Computed values

SiC$_{3}$ (#216) by HSE06, on the structure from r2SCAN, of the electrons alone, at long wavelengths -> birefringence at the HSE06 level 0.000, refractive index n (HSE06) 2.006
NaAl(CN$_{2}$)$_{2}$ (#62) by HSE06, on the structure from r2SCAN+rVV10, of the electrons alone, at long wavelengths -> birefringence at the HSE06 level 0.338, refractive index n (HSE06) 1.655
YThO2N (P3m1) by HSE06, on the structure from r2SCAN, of the electrons alone, at long wavelengths -> birefringence at the HSE06 level 0.075, refractive index n (HSE06) 2.260
Ca2Ti3O8 (C2/m) by HSE06, on the structure from r2SCAN, of the electrons alone, at long wavelengths -> birefringence at the HSE06 level 0.275, refractive index n (HSE06) 2.017